First-principles data

| compound | space group | system | theory | result |
|---|---|---|---|---|
| LaPdInGa2 | I-4m2 | on the lattice of LaPdHgGa2 | r2SCAN | mean nearest-neighbour distance 2.704 Å; ⟨d_NN⟩ (In site, 4-fold coordination) 2.643 Å |
| Ti3ZrC2As2 | P3m1 | on the lattice of Ti3TaC2As2 | r2SCAN | mean nearest-neighbour distance 2.284 Å; ⟨d_NN⟩ (Zr site, 3-fold coordination) 2.281 Å |
| trigonal MnCdZnO3 | P-3m1 | in the unit cell of MgCdZnO3 | r2SCAN | mean nearest-neighbour distance 2.171 Å; ⟨d_NN⟩ (Mn site, 6-fold coordination) 2.172 Å |
| SrHfAu2 | P4/mmm | on the lattice of SrHfPd2 | r2SCAN | mean nearest-neighbour distance 2.949 Å; ⟨d_NN⟩ (Au site, 5-fold coordination) 2.868 Å |
| tetragonal CdSnZn2Te4 | I-4 | +1.5% strain along [001], no Poisson relaxation | HSE06 | mean nearest-neighbour distance 2.763 Å; d_min(Sn–first shell) 3.094 Å; maximum first-shell Sn–neighbour separation r_max 3.094 Å |
| cubic ZrRuZnIn | F-43m | in the unit cell of ZrCoZnIn | r2SCAN | mean nearest-neighbour distance 2.757 Å; ⟨d_NN⟩ (Ru site, 8-fold coordination) 2.757 Å |
| Mg2SnGeAs4 | I-4 | on the lattice of Cd2SnGeAs4 | r2SCAN | mean nearest-neighbour distance 2.526 Å; ⟨d_NN⟩ (Mg site, 4-fold coordination) 2.643 Å |
| monoclinic Ga3BiSeTe5 | Cm | in the unit cell of BiSb3SeTe5 | r2SCAN+rVV10 | mean nearest-neighbour distance 2.668 Å; ⟨d_NN⟩ (Ga site, 6-fold coordination) 2.995 Å |
| BeSe | P-3m1 | on the lattice of BeS | r2SCAN+D3(BJ) | mean nearest-neighbour distance 2.150 Å; ⟨d_NN⟩ (Se site, 4-fold coordination) 2.182 Å |
| hexagonal Ru2W3C2N3 | P-6m2 | in the unit cell of Nb2W3C2N3 | r2SCAN | mean nearest-neighbour distance 2.181 Å; ⟨d_NN⟩ (Ru site, 6-fold coordination) 2.235 Å |
| rhombohedral ordered PbZnS0.5Se1.5 | R3m | in the unit cell of Hg2Zn2SSe3 | r2SCAN | mean nearest-neighbour distance 2.524 Å; ⟨d_NN⟩ (Pb site, 4-fold coordination) 2.770 Å |
| B20 nickel monosilicide | P2_13 | +2.4% strain along [001], no Poisson relaxation | r2SCAN | mean nearest-neighbour distance 2.351 Å; d_min(Ni–first shell) 2.351 Å; maximum first-shell Ni–neighbour separation r_max 2.459 Å |